Calculated properties

[r²SCAN+rVV10] sodium hexafluorochromate(III) (Na₃CrF₆) (P2₁/c, monoclinic): elongation of the equilibrium crystal habit = 1.03, degree of flatness of the equilibrium particle shape = 1.04, Wulff area fraction of the main facet family = 27 %, mean specific surface energy of the Wulff polyhedron = 0.66 J m⁻², formation energy E_f of 5 nm NPs = -3.064 eV per atom, sphericity of the Wulff shape = 0.93
[r²SCAN] Ti2PdN (P63/mmc): elongation of the equilibrium crystal habit = 1.09, degree of flatness of the equilibrium particle shape = 1, Wulff area fraction of the main facet family = 39.6 %, mean specific surface energy of the Wulff polyhedron = 1.93 J m⁻², formation energy E_f of 5 nm NPs = -1.047 eV per atom, sphericity of the Wulff shape = 0.94
[r²SCAN+rVV10] Hf3Ni4As4 (Pm): elongation of the equilibrium crystal habit = 1, degree of flatness of the equilibrium particle shape = 1.187, Wulff area fraction of the main facet family = 21 %, mean specific surface energy of the Wulff polyhedron = 1.71 J m⁻², formation energy E_f of 5 nm NPs = -0.591 eV per atom, sphericity of the Wulff shape = 0.94
[r²SCAN+rVV10] ordered CdSnSb₀.₅As₁.₅ (C2, monoclinic) (remark: with most of the surface rearranged): elongation of the equilibrium crystal habit = 1.04, degree of flatness of the equilibrium particle shape = 1.022, Wulff area fraction of the main facet family = 21 %, mean specific surface energy of the Wulff polyhedron = 0.65 J m⁻², formation energy E_f of 5 nm NPs = 0.012 eV per atom, sphericity of the Wulff shape = 0.95
[r²SCAN+rVV10] barium tin sulfide Ba₂SnS₄ (P2₁/c, monoclinic): elongation of the equilibrium crystal habit = 1.41, degree of flatness of the equilibrium particle shape = 1.012, Wulff area fraction of the main facet family = 44 %, mean specific surface energy of the Wulff polyhedron = 0.47 J m⁻², formation energy E_f of 5 nm NPs = -1.596 eV per atom, sphericity of the Wulff shape = 0.90
[r²SCAN] 1:2 ordered perovskite barium magnesium niobate: elongation of the equilibrium crystal habit = 1, degree of flatness of the equilibrium particle shape = 1.27, Wulff area fraction of the main facet family = 53 %, mean specific surface energy of the Wulff polyhedron = 1.05 J m⁻², formation energy E_f of 5 nm NPs = -3.100 eV per atom, sphericity of the Wulff shape = 0.93
[r²SCAN+rVV10] copper cadmium indium selenide CuCd₂InSe₄ (I4̄2m, tetragonal): elongation of the equilibrium crystal habit = 1.07, degree of flatness of the equilibrium particle shape = 1, Wulff area fraction of the main facet family = 51 %, mean specific surface energy of the Wulff polyhedron = 0.52 J m⁻², formation energy E_f of 5 nm NPs = -0.513 eV per atom, sphericity of the Wulff shape = 0.93
[r²SCAN] DyGaAl intermetallic (P6̄m2, hexagonal): elongation of the equilibrium crystal habit = 1, degree of flatness of the equilibrium particle shape = 1.076, Wulff area fraction of the main facet family = 55 %, mean specific surface energy of the Wulff polyhedron = 1.25 J m⁻², formation energy E_f of 5 nm NPs = -0.463 eV per atom, sphericity of the Wulff shape = 0.96
[r²SCAN+D4] LaCCl (C2/m, monoclinic): elongation of the equilibrium crystal habit = 1, degree of flatness of the equilibrium particle shape = 6.576, Wulff area fraction of the main facet family = 73 %, mean specific surface energy of the Wulff polyhedron = 0.19 J m⁻², formation energy E_f of 5 nm NPs = -1.479 eV per atom, sphericity of the Wulff shape = 0.54
[r²SCAN] nickel silicide NiSi₆₄ (R3̄m, rhombohedral): elongation of the equilibrium crystal habit = 1.13, degree of flatness of the equilibrium particle shape = 1, Wulff area fraction of the main facet family = 42 %, mean specific surface energy of the Wulff polyhedron = 1.487 J m⁻², formation energy E_f of 5 nm NPs = 0.243 eV per atom, sphericity of the Wulff shape = 0.96
[r²SCAN] hafnium nitride Hf₄N₃ (R3̄m, rhombohedral): elongation of the equilibrium crystal habit = 1.06, degree of flatness of the equilibrium particle shape = 1, Wulff area fraction of the main facet family = 95 %, mean specific surface energy of the Wulff polyhedron = 1.813 J m⁻², formation energy E_f of 5 nm NPs = -1.472 eV per atom, sphericity of the Wulff shape = 0.82
[r²SCAN] manganese platinum germanide Mn₂Pt₅Ge (Pbam, orthorhombic): elongation of the equilibrium crystal habit = 1.03, degree of flatness of the equilibrium particle shape = 1.014, Wulff area fraction of the main facet family = 36 %, mean specific surface energy of the Wulff polyhedron = 1.56 J m⁻², formation energy E_f of 5 nm NPs = -0.391 eV per atom, sphericity of the Wulff shape = 0.93
[r²SCAN+rVV10] ordered Mg₀.₇₅Cd₀.₂₅ (Pm3̄m, cubic): elongation of the equilibrium crystal habit = 1, degree of flatness of the equilibrium particle shape = 1, mean specific surface energy of the Wulff polyhedron = 0.705 J m⁻², formation energy E_f of 5 nm NPs = 0.078 eV per atom, sphericity of the Wulff shape = 0.89
[r²SCAN] Mg2TaIr3 (Cmmm): elongation of the equilibrium crystal habit = 1.03, degree of flatness of the equilibrium particle shape = 1.06, mean specific surface energy of the Wulff polyhedron = 2.199 J m⁻², formation energy E_f of 5 nm NPs = -0.383 eV per atom, sphericity of the Wulff shape = 0.94
[r²SCAN+rVV10] Y₄SiS₃ (I4/mmm, tetragonal): elongation of the equilibrium crystal habit = 1.06, degree of flatness of the equilibrium particle shape = 1, mean specific surface energy of the Wulff polyhedron = 0.92 J m⁻², formation energy E_f of 5 nm NPs = -1.842 eV per atom, sphericity of the Wulff shape = 0.82, area fraction of {001} facets in the Wulff shape = 30 %
[r²SCAN+rVV10] thallium scandium sulfide TlSc₄S₆ (Cmcm, orthorhombic): elongation of the equilibrium crystal habit = 1.09, degree of flatness of the equilibrium particle shape = 1.021, mean specific surface energy of the Wulff polyhedron = 0.65 J m⁻², formation energy E_f of 5 nm NPs = -1.819 eV per atom, sphericity of the Wulff shape = 0.89
[r²SCAN+rVV10] Gd5Pb3 (P63/mcm): elongation of the equilibrium crystal habit = 1, degree of flatness of the equilibrium particle shape = 1.156, Wulff area fraction of the main facet family = 39 %, mean specific surface energy of the Wulff polyhedron = 1.15 J m⁻², formation energy E_f of 5 nm NPs = -0.446 eV per atom, sphericity of the Wulff shape = 0.97
[r²SCAN] palladium zirconium fluoride PdZrF₆ (R3̄, rhombohedral): elongation of the equilibrium crystal habit = 1.104, degree of flatness of the equilibrium particle shape = 1, Wulff area fraction of the main facet family = 62 %, mean specific surface energy of the Wulff polyhedron = 0.42 J m⁻², formation energy E_f of 5 nm NPs = -2.965 eV per atom, sphericity of the Wulff shape = 0.91
[r²SCAN+rVV10] Zn2SnSiP4 (I-4): elongation of the equilibrium crystal habit = 1.07, degree of flatness of the equilibrium particle shape = 1, Wulff area fraction of the main facet family = 34 %, mean specific surface energy of the Wulff polyhedron = 1.09 J m⁻², formation energy E_f of 5 nm NPs = -0.149 eV per atom, sphericity of the Wulff shape = 0.96
[r²SCAN+rVV10] rock-salt scandium nitride: elongation of the equilibrium crystal habit = 1, degree of flatness of the equilibrium particle shape = 1, Wulff area fraction of the main facet family = 100 %, mean specific surface energy of the Wulff polyhedron = 1.594 J m⁻², formation energy E_f of 5 nm NPs = -2.089 eV per atom, sphericity of the Wulff shape = 0.81
[r²SCAN] YZrGa₃ intermetallic (Cmcm, orthorhombic): elongation of the equilibrium crystal habit = 1.13, degree of flatness of the equilibrium particle shape = 1, mean specific surface energy of the Wulff polyhedron = 1.391 J m⁻², formation energy E_f of 5 nm NPs = -0.500 eV per atom, sphericity of the Wulff shape = 0.93
[r²SCAN+U] manganese metasilicate clinopyroxene: elongation of the equilibrium crystal habit = 1.248, degree of flatness of the equilibrium particle shape = 1.22, Wulff area fraction of the main facet family = 54 %, mean specific surface energy of the Wulff polyhedron = 0.95 J m⁻², formation energy E_f of 5 nm NPs = -2.612 eV per atom, sphericity of the Wulff shape = 0.87
[r²SCAN] Sc6NiTe2 (P-62m): elongation of the equilibrium crystal habit = 1.39, degree of flatness of the equilibrium particle shape = 1, Wulff area fraction of the main facet family = 57 %, mean specific surface energy of the Wulff polyhedron = 0.95 J m⁻², formation energy E_f of 5 nm NPs = -0.575 eV per atom, sphericity of the Wulff shape = 0.92
[r²SCAN+rVV10] Ba₃GeO₅ (I4/mcm, tetragonal): elongation of the equilibrium crystal habit = 1.103, degree of flatness of the equilibrium particle shape = 1, Wulff area fraction of the main facet family = 41 %, mean specific surface energy of the Wulff polyhedron = 0.95 J m⁻², formation energy E_f of 5 nm NPs = -2.680 eV per atom, sphericity of the Wulff shape = 0.93